Computed values

1. amorphous multicomponent oxide with In, Ga and Zn cations in a mole ratio of 1:2:1, O atom (of a hydroxyl; neighbours Ga at 1.88 Å (which has 4 O), In at 2.11 Å (4 O); H at 1.005 Å; 1.0 Å from the defect) at interstitial H (charge +1; as a hydroxyl; nearest metals Ga at 2.4 Å, Ga at 2.5 Å, In at 2.6 Å, Ga at 2.7 Å and In at 3.0 Å), spectral broadening 1 eV, measured ZnO peak used as the energy calibration standard: r2SCAN with a full core hole (remark: not checked against measurements; a learned potential made the glass) oxygen K-edge photoabsorption cross section at peak 1 of 2 1.02 Mb, O K-edge absorption cross section at the 2nd of 2 peaks 1.46 Mb
2. a-InZnO (In:Zn = 1:3), O atom (neighbours Zn at 1.90 Å (which has 4 O), Zn at 2.01 Å (4 O), Zn at 2.02 Å (4 O), In at 2.08 Å (5 O); 2.39 Å from the defect) at an O vacancy (charge +2; the missing O was bonded to 2 In and 2 Zn; nearest metals Zn at 2.1 Å, Zn at 2.5 Å, In at 2.5 Å, Zn at 2.9 Å and In at 2.9 Å), spectral broadening 1 eV, measured ZnO peak used as the energy calibration standard: r2SCAN with half a core hole (remark: not checked against measurements; a learned potential made the glass; includes a lasting rearrangement of the glass) oxygen K-edge photoabsorption cross section at peak 1 of 3 0.79 Mb, O K-edge absorption cross section at the 2nd of 3 peaks 1.12 Mb, maximum cross-section of the 3rd of 3 peaks in the O K-edge absorption spectrum 0.62 Mb
3. Ga2O3 with an amorphous structure, O atom (neighbours Ga at 1.81 Å (which has 4 O), Ga at 1.94 Å (6 O), Ga at 2.00 Å (6 O)), quenched sample no. 5, free of defects, convolved with a 1 eV broadening function, energies calibrated on the observed peak of ZnO: r2SCAN with half a core hole (remark: not checked against measurements; a learned potential made the glass) oxygen K-edge photoabsorption cross section at peak 1 of 2 1.01 Mb, O K-edge absorption cross section at the 2nd of 2 peaks 1.40 Mb
4. amorphous multicomponent oxide with In, Ga and Zn cations in a mole ratio of 2:3:1, O atom (neighbours Ga at 1.88 Å (which has 5 O), Ga at 1.89 Å (4 O), Zn at 2.10 Å (4 O), Zn at 2.12 Å (6 O)), quenched sample no. 1, free of defects, convolved with a 1 eV broadening function, energies calibrated on the observed peak of ZnO: r2SCAN with half a core hole (remark: not checked against measurements; a learned potential made the glass) oxygen K-edge photoabsorption cross section at peak 1 of 4 0.96 Mb, O K-edge absorption cross section at the 2nd of 4 peaks 0.92 Mb, maximum cross-section of the 3rd of 4 peaks in the O K-edge absorption spectrum 1.18 Mb, O K-edge absorption cross section at the 4th of 4 peaks 0.51 Mb
5. amorphous multicomponent oxide with In, Ga and Zn cations in a mole ratio of 3:1:2, O atom (of a hydroxyl; neighbours In at 2.08 Å (which has 6 O), In at 2.13 Å (6 O), Zn at 2.15 Å (5 O); H at 1.005 Å; 1.01 Å from the defect) at interstitial H (charge +1; as a hydroxyl; nearest metals In at 2.5 Å, Ga at 2.5 Å, In at 2.6 Å, In at 2.7 Å and Zn at 2.8 Å), spectral broadening 1 eV, measured ZnO peak used as the energy calibration standard: r2SCAN with a full core hole (remark: not checked against measurements; a learned potential made the glass) oxygen K-edge photoabsorption cross section at peak 1 of 3 0.62 Mb, O K-edge absorption cross section at the 2nd of 3 peaks 1.52 Mb, maximum cross-section of the 3rd of 3 peaks in the O K-edge absorption spectrum 0.84 Mb
6. low-density a-InGaZnO4 (ρ = 5.24 g/cm³), O atom (neighbours Zn at 1.99 Å (which has 4 O), Zn at 2.09 Å (4 O), In at 2.16 Å (5 O), In at 2.26 Å (5 O)), quenched sample no. 1, free of defects, convolved with a 1 eV broadening function, energies calibrated on the observed peak of ZnO: r2SCAN with a full core hole (remark: not checked against measurements; a learned potential made the glass) oxygen K-edge photoabsorption cross section at peak 1 of 4 1.16 Mb, O K-edge absorption cross section at the 2nd of 4 peaks 0.52 Mb, maximum cross-section of the 3rd of 4 peaks in the O K-edge absorption spectrum 0.47 Mb, O K-edge absorption cross section at the 4th of 4 peaks 0.44 Mb
7. amorphous In-Ga-Zn oxide (In:Ga:Zn = 5:1:3), O atom (neighbours Ga at 1.82 Å (which has 4 O), Zn at 1.94 Å (4 O), Zn at 2.10 Å (5 O)), defect-free, quenched sample 5, 1 eV broadening, energy scale calibrated to ZnO's measured peak: r2SCAN with half a core hole (remark: not checked against measurements; a learned potential made the glass) oxygen K-edge photoabsorption cross section at peak 1 of 3 1.12 Mb, O K-edge absorption cross section at the 2nd of 3 peaks 1.02 Mb, maximum cross-section of the 3rd of 3 peaks in the O K-edge absorption spectrum 0.97 Mb
8. amorphous multicomponent oxide with In, Ga and Zn cations in a mole ratio of 1:4:1, O atom (neighbours Ga at 1.82 Å (which has 4 O), In at 2.17 Å (6 O), Ga at 2.24 Å (5 O); 3.92 Å from the defect) at an O vacancy (charge +2; the missing O was bonded to 2 Ga and 1 Zn; nearest metals Ga at 2.2 Å, Zn at 2.5 Å, Ga at 2.9 Å, Ga at 3.0 Å and Ga at 3.2 Å), spectral broadening 1 eV, measured ZnO peak used as the energy calibration standard: r2SCAN with half a core hole (remark: not checked against measurements; a learned potential made the glass; includes a lasting rearrangement of the glass) oxygen K-edge photoabsorption cross section at peak 1 of 4 0.66 Mb, O K-edge absorption cross section at the 2nd of 4 peaks 0.80 Mb, maximum cross-section of the 3rd of 4 peaks in the O K-edge absorption spectrum 1.24 Mb, O K-edge absorption cross section at the 4th of 4 peaks 0.47 Mb
9. amorphous multicomponent oxide with In, Ga and Zn cations in a mole ratio of 1:1:2, O atom (neighbours Zn at 1.87 Å (which has 3 O), Zn at 1.96 Å (4 O), Zn at 1.97 Å (5 O), In at 2.26 Å (5 O); 2.96 Å from the defect) at an O vacancy (charge +2; the missing O was bonded to 1 Ga and 2 Zn; nearest metals Zn at 2.4 Å, Zn at 2.5 Å, Ga at 3.0 Å, Zn at 3.1 Å and Ga at 3.3 Å), spectral broadening 1 eV, measured ZnO peak used as the energy calibration standard: r2SCAN with half a core hole (remark: not checked against measurements; a learned potential made the glass) oxygen K-edge photoabsorption cross section at peak 1 of 4 1.04 Mb, O K-edge absorption cross section at the 2nd of 4 peaks 0.60 Mb, maximum cross-section of the 3rd of 4 peaks in the O K-edge absorption spectrum 0.72 Mb, O K-edge absorption cross section at the 4th of 4 peaks 0.52 Mb
10. amorphous In-Ga-Zn oxide (In:Ga:Zn = 2:1:2), O atom (neighbours Ga at 1.81 Å (which has 4 O), Zn at 2.01 Å (3 O), In at 2.43 Å (6 O), In at 2.51 Å (6 O); 3.15 Å from the defect) at an O vacancy (charge 0; the missing O was bonded to 3 In and 1 Zn; nearest metals In at 1.7 Å, Zn at 1.8 Å, In at 2.1 Å, In at 2.6 Å and Zn at 3.5 Å), 1 eV broadening, energy scale calibrated to ZnO's measured peak: r2SCAN with a full core hole (remark: not checked against measurements; a learned potential made the glass) oxygen K-edge photoabsorption cross section at peak 1 of 2 1.06 Mb, O K-edge absorption cross section at the 2nd of 2 peaks 0.67 Mb
11. amorphous multicomponent oxide with In, Ga and Zn cations in a mole ratio of 2:1:1, O atom (neighbours Ga at 1.92 Å (which has 3 O), In at 2.15 Å (5 O), In at 2.23 Å (6 O), In at 2.39 Å (6 O); 3.2 Å from the defect) at an O vacancy (charge 0; the missing O was bonded to 1 In, 1 Ga and 1 Zn; nearest metals Ga at 1.5 Å, In at 1.9 Å, Zn at 2.5 Å, Ga at 3.4 Å and Zn at 3.5 Å), spectral broadening 1 eV, measured ZnO peak used as the energy calibration standard: LAK with a full core hole on r2SCAN geometries (remark: not checked against measurements; a learned potential made the glass) oxygen K-edge photoabsorption cross section at peak 1 of 3 0.81 Mb, O K-edge absorption cross section at the 2nd of 3 peaks 1.07 Mb, maximum cross-section of the 3rd of 3 peaks in the O K-edge absorption spectrum 0.34 Mb
12. amorphous In-Zn oxide (In:Zn = 1:2), O atom (neighbours Zn at 1.92 Å (which has 4 O), Zn at 1.95 Å (4 O), In at 2.09 Å (6 O); 3.96 Å from the defect) at an O vacancy (charge 0; the missing O was bonded to 2 In and 2 Zn; nearest metals In at 1.5 Å, Zn at 1.9 Å, In at 2.6 Å, Zn at 3.0 Å and Zn at 3.0 Å), 1 eV broadening, energy scale calibrated to ZnO's measured peak: r2SCAN with half a core hole (remark: not checked against measurements; a learned potential made the glass) oxygen K-edge photoabsorption cross section at peak 1 of 5 0.87 Mb, O K-edge absorption cross section at the 2nd of 5 peaks 0.84 Mb, maximum cross-section of the 3rd of 5 peaks in the O K-edge absorption spectrum 0.78 Mb, O K-edge absorption cross section at the 4th of 5 peaks 0.77 Mb, O K-edge absorption cross section at the 5th of 5 peaks 0.56 Mb
13. a-InGaO (In:Ga = 1:1), O atom (neighbours Ga at 1.96 Å (which has 4 O), Ga at 2.00 Å (4 O), In at 2.15 Å (5 O), In at 2.23 Å (6 O); 2.98 Å from the defect) at an O vacancy (charge +2; the missing O was bonded to 1 In and 2 Ga; nearest metals In at 2.2 Å, Ga at 2.4 Å, Ga at 2.8 Å, In at 2.9 Å and In at 3.4 Å), spectral broadening 1 eV, measured ZnO peak used as the energy calibration standard: r2SCAN with half a core hole (remark: not checked against measurements; a learned potential made the glass; includes a lasting rearrangement of the glass) oxygen K-edge photoabsorption cross section at peak 1 of 3 2.17 Mb, O K-edge absorption cross section at the 2nd of 3 peaks 0.63 Mb, maximum cross-section of the 3rd of 3 peaks in the O K-edge absorption spectrum 0.81 Mb
14. a-GaZnO (Ga:Zn = 2:1), O atom (neighbours Ga at 1.86 Å (which has 4 O), Zn at 2.03 Å (4 O), Zn at 2.05 Å (4 O), Zn at 2.11 Å (5 O)), quenched sample no. 5, free of defects, convolved with a 1 eV broadening function, energies calibrated on the observed peak of ZnO: r2SCAN with a full core hole (remark: not checked against measurements; a learned potential made the glass) oxygen K-edge photoabsorption cross section at peak 1 of 3 1.25 Mb, O K-edge absorption cross section at the 2nd of 3 peaks 0.71 Mb, maximum cross-section of the 3rd of 3 peaks in the O K-edge absorption spectrum 0.51 Mb
15. a-GaZnO (Ga:Zn = 1:2), O atom (neighbours Ga at 1.87 Å (which has 4 O), Zn at 1.95 Å (4 O), Zn at 2.01 Å (4 O), Zn at 2.05 Å (4 O)), quenched sample no. 1, free of defects, convolved with a 1 eV broadening function, energies calibrated on the observed peak of ZnO: r2SCAN with half a core hole (remark: not checked against measurements; a learned potential made the glass) oxygen K-edge photoabsorption cross section at peak 1 of 2 1.46 Mb, O K-edge absorption cross section at the 2nd of 2 peaks 0.54 Mb
16. a-InZnO (In:Zn = 2:1), O atom (neighbours In at 2.09 Å (which has 5 O), In at 2.15 Å (6 O), In at 2.18 Å (5 O), In at 2.31 Å (6 O); 2.48 Å from the defect) at an O vacancy (charge +2; the missing O was bonded to 4 In; nearest metals In at 2.1 Å, In at 2.3 Å, In at 2.5 Å, In at 2.6 Å and In at 3.3 Å), spectral broadening 1 eV, measured ZnO peak used as the energy calibration standard: LAK with a full core hole on r2SCAN geometries (remark: not checked against measurements; a learned potential made the glass) oxygen K-edge photoabsorption cross section at peak 1 of 3 0.88 Mb, O K-edge absorption cross section at the 2nd of 3 peaks 0.61 Mb, maximum cross-section of the 3rd of 3 peaks in the O K-edge absorption spectrum 0.78 Mb
17. amorphous multicomponent oxide with In, Ga and Zn cations in a mole ratio of 3:2:1, O atom (neighbours Ga at 1.85 Å (which has 4 O), Zn at 1.95 Å (4 O), In at 2.16 Å (5 O)), quenched sample no. 1, free of defects, convolved with a 1 eV broadening function, energies calibrated on the observed peak of ZnO: LAK with a full core hole on r2SCAN geometries (remark: not checked against measurements; a learned potential made the glass) oxygen K-edge photoabsorption cross section at peak 1 of 5 0.77 Mb, O K-edge absorption cross section at the 2nd of 5 peaks 0.86 Mb, maximum cross-section of the 3rd of 5 peaks in the O K-edge absorption spectrum 0.70 Mb, O K-edge absorption cross section at the 4th of 5 peaks 0.59 Mb, O K-edge absorption cross section at the 5th of 5 peaks 0.41 Mb
18. a-InZnO (In:Zn = 1:5), O atom (of a hydroxyl; neighbours Zn at 2.03 Å (which has 4 O), In at 2.24 Å (6 O), In at 2.26 Å (5 O); H at 1.011 Å; 1.01 Å from the defect) at interstitial H (charge +1; as a hydroxyl; nearest metals Zn at 2.3 Å, Zn at 2.4 Å, In at 2.5 Å, In at 2.7 Å and Zn at 2.9 Å), spectral broadening 1 eV, measured ZnO peak used as the energy calibration standard: r2SCAN with a full core hole (remark: not checked against measurements; a learned potential made the glass) oxygen K-edge photoabsorption cross section at peak 1 of 2 0.66 Mb, O K-edge absorption cross section at the 2nd of 2 peaks 1.74 Mb
19. a-InGaO (In:Ga = 1:5), O atom (neighbours Ga at 1.83 Å (which has 5 O), Ga at 1.89 Å (4 O), Ga at 1.99 Å (6 O)), quenched sample no. 2, free of defects, convolved with a 1 eV broadening function, energies calibrated on the observed peak of ZnO: r2SCAN with a full core hole (remark: not checked against measurements; a learned potential made the glass) oxygen K-edge photoabsorption cross section at peak 1 of 3 1.32 Mb, O K-edge absorption cross section at the 2nd of 3 peaks 0.78 Mb, maximum cross-section of the 3rd of 3 peaks in the O K-edge absorption spectrum 0.45 Mb
20. amorphous multicomponent oxide with In, Ga and Zn cations in a mole ratio of 2:1:3, O atom (neighbours Zn at 1.89 Å (which has 4 O), Ga at 2.10 Å (5 O), In at 2.19 Å (5 O), In at 2.37 Å (6 O), Zn at 2.50 Å (5 O)), quenched sample no. 5, free of defects, convolved with a 1 eV broadening function, energies calibrated on the observed peak of ZnO: r2SCAN with half a core hole (remark: not checked against measurements; a learned potential made the glass) oxygen K-edge photoabsorption cross section at peak 1 of 2 1.12 Mb, O K-edge absorption cross section at the 2nd of 2 peaks 0.94 Mb
21. a-GaZnO (Ga:Zn = 1:1), O atom (neighbours Ga at 1.80 Å (which has 4 O), Zn at 1.98 Å (4 O), Ga at 2.02 Å (5 O)), quenched sample no. 6, free of defects, convolved with a 1 eV broadening function, energies calibrated on the observed peak of ZnO: r2SCAN with a full core hole (remark: not checked against measurements; a learned potential made the glass) oxygen K-edge photoabsorption cross section at peak 1 of 3 1.02 Mb, O K-edge absorption cross section at the 2nd of 3 peaks 0.74 Mb, maximum cross-section of the 3rd of 3 peaks in the O K-edge absorption spectrum 0.66 Mb
22. amorphous In-Zn oxide (In:Zn = 1:1), O atom (neighbours In at 2.08 Å (which has 6 O), In at 2.15 Å (6 O), In at 2.17 Å (6 O), In at 2.59 Å (6 O)), defect-free, quenched sample 5, 1 eV broadening, energy scale calibrated to ZnO's measured peak: r2SCAN with half a core hole (remark: not checked against measurements; a learned potential made the glass) oxygen K-edge photoabsorption cross section at peak 1 of 4 0.82 Mb, O K-edge absorption cross section at the 2nd of 4 peaks 1.08 Mb, maximum cross-section of the 3rd of 4 peaks in the O K-edge absorption spectrum 0.39 Mb, O K-edge absorption cross section at the 4th of 4 peaks 0.38 Mb
23. amorphous multicomponent oxide with In, Ga and Zn cations in a mole ratio of 4:2:3, O atom (neighbours In at 2.09 Å (which has 5 O), In at 2.21 Å (6 O), In at 2.27 Å (6 O), In at 2.28 Å (6 O)), quenched sample no. 5, free of defects, convolved with a 1 eV broadening function, energies calibrated on the observed peak of ZnO: r2SCAN with half a core hole (remark: not checked against measurements; a learned potential made the glass) oxygen K-edge photoabsorption cross section at peak 1 of 4 0.76 Mb, O K-edge absorption cross section at the 2nd of 4 peaks 0.86 Mb, maximum cross-section of the 3rd of 4 peaks in the O K-edge absorption spectrum 1.01 Mb, O K-edge absorption cross section at the 4th of 4 peaks 0.41 Mb
24. a-GaZnO (Ga:Zn = 5:1), mean spectrum of 8 random O atoms, quenched sample no. 2, free of defects, convolved with a 1 eV broadening function, energies calibrated on the observed peak of ZnO: LAK with a full core hole on r2SCAN geometries (remark: not checked against measurements; a learned potential made the glass) height of the only peak in the O K-edge absorption cross-section 1.07 Mb